DFT results

Q: What does HSEsol give for MgZn3Se4 [Cc]?
A: The computed VBM–CBM gap is 2.49 eV.

Task: estimate the PET-OMat-S+D3(BJ) (machine-learned potential) result for CdSnO2 [Pmm2] (at 8 GPa).
Answer: volume per atom 15.0 Å3/atom

Task: estimate the r2SCAN+D3(BJ) result for GeH3Cl [Cmc21] (at 1 GPa).
Answer: lowest zone-centre optic mode frequency (negative when imaginary) 54.33 cm⁻¹

Task: estimate the PBEsol+DMFT result for ZrMn2Al5 [I4/mmm].
Answer: maximum long-time d-shell magnetic moment in the paramagnetic phase 2.499 μ_B and largest instantaneous d-shell magnetic moment 2.922 μ_B

Task: estimate the SCAN0 result for ReSTe [F-43m] (-3% uniaxial strain along [110]) (remark: doubtful: the step to a band edge, which was taken from another method's bands, may not hold here).
Answer: computed minimum direct energy gap 1.534 eV

Q: What does HSE06 hybrid DFT give for Ni3Ga [I4/mmm] (+1.5% uniaxial strain along [110])?
A: The computed VBM–CBM gap is 0.00 eV.
Experimentally, unstrained Ni3Ga (Cu3Au type, Pm-3m) has a band gap of 0 eV (a metal, no gap).

Q: What does DFT (PBEsol) give for Nb3Ru4Cu [I4/mmm]?
A: The a is 4.393 Å, the c-axis lattice parameter is 12.23 Å, the D_calc is 10.51 g cm⁻³ and the nearest-neighbor distance averaged over all atoms is 2.627 Å.

Q: What does DFT (PBEsol) give for LaLiCu2Ni2 [P-3m1] (+1% biaxial strain in the (10-10) plane)?
A: The density of electronic states g(E) within roughly 0.2 eV on either side of the Fermi level is 0.515 states/eV per atom, the strain energy is 0.857 meV atom⁻¹ and the direction-averaged in-plane stress σ_ip (positive for tension) is 1.009 GPa.

Task: estimate the r2SCAN meta-GGA result for Sr2NiO3F [P4/nmm].
Answer: v_t (polycrystal) 3.253 km s⁻¹ and Θ_D (elastic) 455.9 K

Q: What does SevenNet-l3i5 (machine-learned potential) give for K2CaSnO4 [P2/m]?
A: The lowest zone-centre optic mode frequency (negative when imaginary) is 73.95 cm⁻¹.

Q: What does DFT (PBEsol) give for TiCo2Si6 [P-3m1] (-3% biaxial strain in the (11-20) plane)?
A: The computed VBM–CBM gap is 0.00 eV.

Task: estimate the DFT (PBEsol) result for TaMnNi2 [P4/mmm].
Answer: density of electronic states g(E) within roughly 0.2 eV on either side of the Fermi level 0.564 states/eV per atom, mean Fermi velocity ⟨v_F⟩ 3.433 10⁵ m/s, degree of spin polarisation around E_F -55.11 % and maximum spin magnetic moment on a single atom 1.823 μ_B